When ZrNi2Ga3 (P6/mmm) is calculated with DFT-r2SCAN, the mean interband ε2 from 800 to 2500 nm is 18. When HfPd6Au2 (P42/mnm) is calculated with DFT-r2SCAN, the mean interband ε2 from 800 to 2500 nm is 28. We ran DFT-r2SCAN on MnPd4Pt4 (I4/mmm) and found that its mean interband ε2 from 800 to 2500 nm is 53. When Nb2NiSe4S2 (C2/m) is calculated with r2SCAN+rVV10, the mean interband ε2 from 800 to 2500 nm is 6.4. We ran DFT-r2SCAN on MgMnAu2 (P4/mmm) and found that its mean interband ε2 from 800 to 2500 nm is 40. We ran DFT-r2SCAN on TiVC2 (R-3m) and found that its mean interband ε2 from 800 to 2500 nm is 19. When Sc3Pt4 (R-3) is calculated with DFT-r2SCAN, the mean interband ε2 from 800 to 2500 nm is 52. When BaPtSn2Si (I4mm) is calculated with DFT-r2SCAN, the mean interband ε2 from 800 to 2500 nm is 30.